First-principles data

r2SCAN meta-GGA gives SrPdBi2O6 [R3, No. 146] a volume per atom of 15 Å³/atom.

DFT (PBEsol) gives Nb2Ru3Sn2 [R3m] (+0.75% shear strain between [1-100] and [11-20]) a strain energy E_s of 0.269 meV per atom and a τ_shear of 0.661 GPa.

DFT (PBEsol) predicts that Fe3Co3Pt2 [P4mm, No. 99] has a calculated band gap E_g of 0.0 eV.

sX-LDA predicts that SeBr3 [Cm, No. 8] (at 2 GPa) has a calculated band gap E_g of 2.0 eV.

B1WC predicts that CsRbMgI4 [Cmmm, No. 65] has a calculated band gap E_g of 3.7 eV.

r2SCAN meta-GGA gives Mn3FeGe2F12 [C2, No. 5] a density ρ of 3.890 g cm⁻³, a mean NN distance of 2.001 Å, a length of lattice vector a of 10.82 Å, a b-axis length of 9.716 Å, a c of 5.532 Å and a conventional unit-cell parameter β of 119.3 deg.

MACE-MPA-0 (machine-learned potential) gives Cu3GeS4 [Pmn21] a G_H of 27.13 GPa, an isotropic Young's modulus in the Voigt–Reuss–Hill (VRH) scheme of 71.78 GPa, a Poisson's ratio ν_H in the Hill approximation of 0.323, a speed of sound (longitudinal, polycrystalline) of 4.860 km/s, an isotropic aggregate V_S of 2.485 km/s and a Debye temperature derived from elastic moduli of 313.4 K.

DFT (PBEsol) gives ordered MgSe0.5Te0.5 [Cm, No. 8] (Cm order) a reciprocal of the direction-averaged inverse hole effective mass of 0.532 m_0 and a ΔE relative to the P3m1 configuration of -3.245 meV per atom.

DFT (PBEsol) predicts that Ni3Zn2Sn [P-3m1, No. 164] has a density of states N(E) averaged over approximately E_F ± 0.2 eV of 0.497 states/eV per atom.

r2SCAN meta-GGA predicts that Fe3NiN4 [P-43m] (remark: doubtful: two programs disagree under PBEsol) has a formation energy per atom of 0.0 eV/atom.

HSE06 hybrid DFT predicts that Pd2AuTe6 [P-31m, No. 162] (+2.4% biaxial strain in the (0001) plane) has a calculated band gap E_g of 0.0 eV.

PBE0-1/3 predicts that C16H11IO [P1] has a calculated band gap E_g of 4.2 eV.